Simulation summary

Q: What does DFT-HSE06 give for H-decorated O vacancy near the interface of amorphous Al2O3 on amorphous InGaZnO4 (a-InGaZnO4 side of interface 2, d = 2.5 Å) (remark: one site in one model; one charge is only metastable; the glass itself may hold the carrier; the passivant doesn't stay bonded at the defect; includes a wider rearrangement of the stack; its depth differs with its charge; this method missed its lab check)?
A: The (+3/+1) charge transition level above the VBM of amorphous InGaZnO4 is 2.72 eV.

Q: What does r2SCAN+rVV10 on rescaled rev-vdW-DF2 geometries give for B in place of one Nb atom 0.7 Å below the Si-terminated NbSi2(10-12) surface (B relaxes off the site) (remark: the same calculation in rev-vdW-DF2 missed its lab check on pure metals; metastable, as the impurity lies over 1 eV lower away from the site; reference state: metastable, as the impurity lies lower away from the site)?
A: The segregation energy E_seg with respect to the same type of site at a depth of 4.1 Å (negative if this site is favoured) is -1.82 eV.

Task: estimate the harmonic transition-state theory on r2SCAN+rVV10//rev-vdW-DF2 result for the reaction CH3N(CH2)CH2CHN(C)CH3* → CH3N(C)CHCH2N(CH2)CH2* + H* on Al/Co-terminated CoAl(110) (remark: the same calculation in rev-vdW-DF2 missed its lab check on barriers; the slab's lower magnetic state isn't used).
Answer: log10 of the forward rate coefficient in s⁻¹ at 200 °C 8.9, log10 of the forward rate coefficient in s⁻¹ at 300 °C 9.6, log10 of the forward rate coefficient in s⁻¹ at 400 °C 10.1 and log10(k_rev/s⁻¹) at 300 °C, per site at unit coverages 5.1

Task: estimate the ωB97M-V//r2SCAN+rVV10 result for the reaction LaH2* + F* → La vacancy + LaH2F(g) at a top La atom (originally bonded to 9 F) on LaF3(0001) surface (1.33 nm² surface cell) (remark: not checked against measurements).
Answer: E_des of the etch product 6.72 eV

Task: estimate the r2SCAN on r2SCAN+rVV10 geometries result for intact adsorbed aniline on bare MgO(100) (coverage 0.71 per nm²).
Answer: adsorption-induced vacuum level shift ΔE_vac (relative to the surface without adsorbate) -0.36 eV

Task: estimate the PBE0-D3(BJ)//ωB97X-D3(BJ) result for the gas-phase dissociative electron attachment e⁻ + MoO2Cl(NH2) → MoOCl(NH2)⁻ + O (remark: not checked against measurements).
Answer: thermodynamic threshold (T = 0 K) 4.89 eV

Task: estimate the PBEsol + defect scattering theory result for the phosphorus interstitial in tetragonal CuAl2 (I4/mcm) (remark: not checked against measurements).
Answer: isotropic average of the dilute-limit defect resistivity per at.% 9.23 μΩ cm per at.%

Task: estimate the DFT-PBEsol result for the band of the Ge-O stretch of OH bonded to Ge (one mode per cell) at the reacting site after the step O-H* + Hf(NEtMe)4 → O-Hf(NEtMe)3* + HNEtMe on dimerized Ge(100)-(2×1) slab with one Ge–OH and one Ge–H bond per dimer (all Ge–OH on the same side of the row) (cell area 1.3 nm²) (remark: not checked against measurements; the product may have lower forms; rough, from few k-points).
Answer: total in-plane IR intensity per cell (both components added) 28 km/mol

Task: estimate the HSE06 on r2SCAN geometries result for an O atom (bonded to 2 In and 2 Zn; 2.91 Å from the defect) at interstitial H (charge +1; as a hydroxyl; nearest metals Zn at 2.5 Å, Ga at 2.6 Å, In at 2.6 Å, Zn at 2.9 Å and In at 3.1 Å) in amorphous InGaZnO4 cooled from the melt at 270 K/ps (remark: such values missed their lab check; a learned potential made the glass).
Answer: ¹⁷O C_Q 3.28 MHz

Q: What does DD-PBE0 + transition-state theory with r2SCAN prefactors give for V_O in a-In-Ga-Zn-O (In:Ga:Zn = 2:3:1) (N = 174 atoms, sample 1) (remark: a learned potential made the glass; not checked against measurements)?
A: The activation energy of the defect diffusion coefficient, charge +2, 100–400 °C is 1.66 eV and the log10 D_0 (cm²/s), q = +2, 100–400 °C is -1.0.

Q: What does r2SCAN+rVV10 give for the reaction [C4H9O]* + Ru(tmm)(CO)3 → [C4H9O]Ru(tmm)(CO)2* + CO (Ru(tmm)(CO)3 = tricarbonyl(trimethylenemethane)ruthenium) at a full inhibitor layer of butanal (bound by butanal + H* → C4H9O*; 3.0 per nm²), less one molecule per cell, on hydroxylated m-ZrO2(-111) surface (4.5 bridging OH/nm²) (1.33 nm² supercell) (remark: not checked against measurements; the separated products may be too high)?
A: The reaction energy to the fully separated products, referenced to the separated reactants is 1.15 eV.

Q: What does ωB97X-D3(BJ) give for gaseous MoEtCl⁺ (quartet, cation of: chloro(ethyl)molybdenum)?
A: The Mo Hirshfeld charge is 0.85 e, the net Hirshfeld charge on the Et ligand is 0.23 e, the Cl Hirshfeld charge is -0.09 e, the Hirshfeld spin population on the Mo atom is 2.73, the Hirshfeld spin density on the ethyl group is 0.11 and the Hirshfeld spin population on the Cl atom is 0.16.

Task: estimate the DFT-PBEsol result for the hcp Ru(0001)–bcc Mo(110) contact (bottom layer named first, 15:14 surface-cell coincidence, residual strain ≤ 1.4%, close-packed rows at 11° to those of the preceding crystal) (remark: the same calculation in r2SCAN missed its lab check; an idealized interface).
Answer: interfacial work of adhesion, Mo overlayer on Ru 5.27 J/m²

Q: What does r2SCAN with semicore states give for an O atom (bonded to 2 In and 1 Zn at 1.91 to 2.07 Å) in amorphous In-Ga-Zn-O (In:Ga:Zn = 3:1:2) (defect-free, melt-quenched sample 1) (remark: such values missed their lab check; a learned potential made the glass)?
A: The ¹⁷O C_Q is 4.44 MHz.

Task: estimate the RPBE-D3//r2SCAN+rVV10 result for MeOH adsorbed on hydroxylated wurtzite ZnO(0001), with 5.6 bridging OH per nm² (adsorbed as the whole molecule, 0.92 per square nanometre) (remark: not checked against measurements; the slab has an unscreened polarization field; a bond of the surface opens).
Answer: adsorption energy, defined as E(adsorbate/surface) − E(surface) − E(free adsorbate) -1.24 eV

Q: What does transition-state theory on optB88-vdW//r2SCAN+rVV10 give for HfCl4 adsorbed on a full inhibitor layer of butanethiol (bound by BuSH + OH* → C4H9S* + H2O; 5.7 per nm²), less one molecule per cell, on model of the native oxide film on cobalt, wurtzite CoO(0001) with bridging OH at a surface density of 5.7 nm⁻² (1.40 nm² supercell) (remark: not checked against measurements; this method nearly closes the oxide's gap; with estimated vibrations)?
A: The molecular desorption activation energy from the local Arrhenius slope at 250 °C is 0.79 eV, the lg(k_des/s⁻¹), molecular desorption, T = 150 °C is 7.4, the lg(k_des/s⁻¹), molecular desorption, T = 250 °C is 9.2 and the lg(k_des/s⁻¹), molecular desorption, T = 350 °C is 10.4.

Q: What does DFT-PBEsol give for a (43-71) twin in hexagonal close-packed ruthenium (remark: the same calculation in r2SCAN missed its lab check)?
A: The grain boundary formation energy is 1.918 J/m².

Task: estimate the r2SCAN+rVV10//rev-vdW-DF2 result for the reaction SiH2N(C(CH3)(NCH3))(CH3)* → SiHN(C(CH3)(NCH3))(CH3)* + H* on Ir(111) (remark: the same calculation in rev-vdW-DF2 missed its lab check; the saddle is mainly another motion than the bond's breaking).
Answer: activation energy from the adsorbed reactant 0.00 eV

Q: What does binary-encounter-Bethe (BEB) theory on Hartree-Fock orbitals with an ωB97M-V threshold give for gaseous Si(iPr)4 (name: tetraisopropylsilane) (remark: not checked against measurements)?
A: The ⟨σ_ion v⟩ for Maxwellian electrons at kT_e = 2 eV is 8.6e-16 m³/s, the ⟨σ_ion v⟩ for Maxwellian electrons at kT_e = 3 eV is 6.7e-15 m³/s, the ⟨σ_ion v⟩ for Maxwellian electrons at kT_e = 5 eV is 4.5e-14 m³/s and the ⟨σ_ion v⟩ for Maxwellian electrons at kT_e = 10 eV is 2.4e-13 m³/s.

Q: What does DFT-HSE06 give for Cl on O's site in amorphous In-Zn oxide (In:Zn = 5:1) (at an O site originally bonded to Zn at 1.93 Å, In at 2.10 Å, In at 2.14 Å) (remark: a learned potential made the glass; not checked against measurements; one site in one model)?
A: The O vacancy filling energy relative to ½Cl2 (q = 0 empty, q = +1 filled, E_F at the CBM, negative if exothermic) is -2.85 eV and the O vacancy filling energy relative to ½Cl2 (q = +2 empty, q = +1 filled, E_F at the CBM, negative if exothermic) is -1.40 eV.

Task: estimate the DFT-HSE06 result for HfO2 (Pca2₁) doped with Te at 3.12% of the cation sublattice (zero pressure, one Hf31TeO64 SQS) (remark: not checked against measurements).
Answer: calculated bandgap energy (counting any defect levels) 4.91 eV

Q: What does DFT (LDA) give for tetragonal (P42/nmc) Hf0.5Zr0.5O2 doped with Y on 6.25% of the cation sites, with compensating vacancies on 1.56% and uncompensated vacancies on 3.12% of the O sites (zero pressure, one Hf15Zr15Y2O61 SQS) (remark: not checked against measurements)?
A: The shortest cell edge in the pseudocubic setting is 5.030 angstrom, the intermediate pseudocubic lattice parameter is 5.034 angstrom and the longest edge of the pseudocubic cell is 5.088 angstrom.

Q: What does DFT-r2SCAN give for a near-interface hydrogen interstitial in SiO2/4H-SiC(1-100) (0.9 Å from interface 1 in a-SiO2, bonded to 1 O for q = +1 and to 1 O for q = -1) (remark: one site in one model; a metastable level in HSE06; the H stays a proton, with its electrons on the stack's own atoms; the same calculation in HSE06 missed its lab check)?
A: The +1/0 CTL referenced to the 4H-SiC VBM is 1.08 eV and the 0/-1 CTL referenced to the 4H-SiC VBM is 1.27 eV.

Q: What does DFT-HSE06 give for Cl-decorated O vacancy near the interface of amorphous HfO2 on amorphous In2O3 (a-HfO2 side of interface 1, d = 5.4 Å) (remark: one site in one model; a nearby site is lower; a lower state of another sort isn't counted; a lower structure may be missing; not checked against measurements)?
A: The E_b(Cl) at E_F = E_V of a-In2O3 (vs. free Cl atom, E_b > 0 means bound) is 1.01 eV, the energy gain on capture of a free Cl atom (positive if bound), Fermi level at the centre of the a-In2O3 gap is 2.02 eV and the dissociation energy for release of a free Cl atom, E_F = E_CBM of a-In2O3 is 3.04 eV.

Q: What does harmonic transition-state theory on RPBE//rev-vdW-DF2 give for the reaction Al(N(CH3)2)(Me-amd)* → Al(N(CH3)2)* + Me-amd* on Al-terminated RuAl(100) (Me-amd: N,N'-dimethylacetamidinate)?
A: The log10 of the forward rate coefficient in s⁻¹ at 200 °C is 9.9, the log10 of the forward rate coefficient in s⁻¹ at 300 °C is 10.6, the log10 of the forward rate coefficient in s⁻¹ at 400 °C is 11.1 and the log10(k_rev/s⁻¹) at 300 °C, per site at unit coverages is 4.0.

Task: estimate the HSE06-D3(BJ)//r2SCAN+rVV10 result for the reaction Ga* + F* + Hdmae(g) → Ga(dmae)* + HF(g) (dmae = 2-dimethylaminoethoxide) at a top Ga atom (originally bonded to 3 F and 2 O) on fluorinated β-Ga2O3(010), with 11.6 F per nm² (1.37 nm² cell) (remark: not checked against measurements; the surface is metastable, as it has a lower form).
Answer: reaction energy of the ligand uptake step -1.62 eV

Q: What does B2GP-PLYP-D3(BJ)//ωB97X-D3(BJ) give for the gas-phase ion-pair formation e⁻ + SiClI → SiI⁺ + Cl⁻ + e⁻ (remark: not checked against measurements)?
A: The thermodynamic threshold (T = 0 K) is 7.88 eV.

Task: estimate the rev-vdW-DF2//PBE0-D3(BJ) result for the gas-phase reaction [CH3][N]1[SiH]2[N]([CH3])[C]12[CH3] → [CH3][N]1[SiH]2[N][C]12[CH3] + CH3.
Answer: ΔH_r(T = 298 K) 279.3 kJ/mol

Q: What does PBEsol ΔSCF on r2SCAN geometries give for interstitial H in zinc-blende GaAs (F-43m) (charge +1, atom: Ga with 1 H at 1.87 Å and 3 As at 2.40 Å, 1.9 Å from the defect) (remark: such values missed their lab check, which had only other elements; one k-point can split like atoms by about 0.3 eV)?
A: The ΔE_B(Ga 2p) relative to the perfect crystal is 0.68 eV.

Task: estimate the DFT-r2SCAN result for magnesium-substituted bulk Al0.75Sc0.25N in the graphite-like hexagonal phase (sheets held planar, 6.25% of cations substituted, compensated by removing 2.08% of the nitrogen) (zero pressure, one Al33Sc12Mg3N47 SQS) (remark: not checked against measurements).
Answer: energy relative to the wurtzite phase 91.2 meV per formula unit

Task: estimate the transition-state theory on r2SCAN-D4//PBE0-D3(BJ) result for the gas-phase reaction AlMe2(OiPr) + NH3 → AlMe2(NH2) + iPrOH (remark: not checked against measurements; the saddle lies below the separated products; the reactants first form a complex; the barrier from the reactants' complex may be much higher).
Answer: log10(k′/s⁻¹), with k′ the pseudo-first-order rate constant at 100 Pa co-reactant and 200 °C 3.0, log10(k′/s⁻¹), with k′ the pseudo-first-order rate constant at 100 Pa co-reactant and 300 °C 3.9 and log10(k′/s⁻¹), with k′ the pseudo-first-order rate constant at 100 Pa co-reactant and 400 °C 4.6

Task: estimate the PBEsol ΔSCF on r2SCAN+rVV10 geometries result for a surface Al atom (bonded to 6 O; 0.6 Å below the adsorbate-free surface's top heavy atom) beside intact adsorbed AlEt3 on bare (0001) surface of α-Al2O3 (coverage 0.73 × 10¹⁴ cm⁻²) (remark: its lab check passed, but had no case like this; its calibration, in a metal, may not carry over; at best metastable, as a reacted form is lower).
Answer: Al 2p3/2 binding energy (referenced to the vacuum level of the adsorbate-free surface, calibrated to one measured line) 78.50 eV